DFT results

α-Ti [P63/mmc]; RPBE; ΔV/V relative to rev-vdW-DF2, relaxed cells: 5.3 %
face-centered cubic metallic rhodium; optB88-vdW; ΔV/V relative to rev-vdW-DF2, relaxed cells: 1.8 %
MnP-type platinum silicide; r2SCAN+rVV10; ΔV/V relative to rev-vdW-DF2, relaxed cells: -2.3 %
Cr3Si-type trimolybdenum silicide; r2SCAN+rVV10; ΔV/V relative to rev-vdW-DF2, relaxed cells: -1.0 %